1. ZnSnO3 (R3m), 2D sheet, 1 layer: r2SCAN+D3(BJ) cleavage energy Ecl 0.58 J/m2
2. Au2Cu8Si (C2/m), (100) facet, 19.0 Å film: HISS (remark: doubtful) density of states N(E) averaged over approximately EF ± 0.2 eV 0.236 states/eV per atom
3. Mg2Rh (Cmcm), (010) facet, 13.6 Å film: HSE06 calculated Eg 0.00 eV
4. GdAgCu4 (F-43m), Li substituting for Cu, 1 in 16: optB88-vdW+U density of states N(E) averaged over approximately EF ± 0.4 eV 0.444 states/eV per atom, DOS spin polarization near EF -5.24 %, total magnetization of the cell 29.15 μ_B, largest local spin magnetic moment μ_spin 6.921 μ_B
5. PbCd2ZnSe4 (Cm), (010) facet, 6.4 Å film: r2SCAN ionization potential 5.47 eV
6. Hf5In (P4/mmm): PBEsol C33 163.2 GPa, C44 68.04 GPa, Poisson's ratio (Voigt–Reuss–Hill average) 0.292, polycrystalline longitudinal elastic wave velocity vl 3.647 km/s, transverse elastic wave velocity in the polycrystal 1.976 km/s, ΘD (elastic) 236.1 K
7. Mo2Co3RhCu2 (C222): r2SCAN+rVV10 volume 12.1 Å3/atom
8. SiGe (Pmmn), Ga substituting for Si, 1 in 16: PBEsol ΔE_sub 0.25 eV